Computed values

| formula | system | functional | remark | result |
|---|---|---|---|---|
| freestanding (010)-oriented monoclinic Hf0.5Zr0.5O2 (P21/c) thin film with a thickness of 6 cation layers | clean slab, biaxial strain ε = -3%, Hf planes alternating with Zr planes | r2SCAN+rVV10 | this method missed its lab check | cation interlayer relaxation Δd_1,2 vs. bulk (counted from the higher-E_vac surface) -7.3 %; cation interlayer relaxation Δd_2,3 vs. bulk (counted from the higher-E_vac surface) 2.1 %; cation interlayer relaxation Δd_3,4 vs. bulk (counted from the higher-E_vac surface) -0.5 %; cation interlayer relaxation Δd_4,5 vs. bulk (counted from the higher-E_vac surface) 2.0 %; cation interlayer relaxation Δd_5,6 vs. bulk (counted from the higher-E_vac surface) -7.0 % |
| freestanding (-101)-oriented monoclinic ZrO2 (P21/c) thin film with a thickness of 8 cation layers | adsorbate density 1 HCl/35 Å² on each face | r2SCAN+rVV10 | not checked against measurements | relative change in interlayer spacing from the bulk value for cation layers 1 and 2 (layer 1 at the surface, mean of the two faces) -5.3 %; relative change in interlayer spacing from the bulk value for cation layers 2 and 3 (layer 1 at the surface, mean of the two faces) 3.5 %; relative change in interlayer spacing from the bulk value for cation layers 3 and 4 (layer 1 at the surface, mean of the two faces) 0.4 %; relative change in interlayer spacing from the bulk value for cation layers 4 and 5 (layer 1 at the surface, mean of the two faces) 0.1 % |
| a free-standing (-111) film of 5 cation layers cut from monoclinic (P21/c) HfO2 | with 4 × (O added as a peroxide) on each face per 44 Å² cell | r2SCAN+rVV10 | not checked against measurements | relative change in interlayer spacing from the bulk value for cation layers 1 and 2 (layer 1 at the surface, mean of the two faces) 0.5 %; relative change in interlayer spacing from the bulk value for cation layers 2 and 3 (layer 1 at the surface, mean of the two faces) -0.2 % |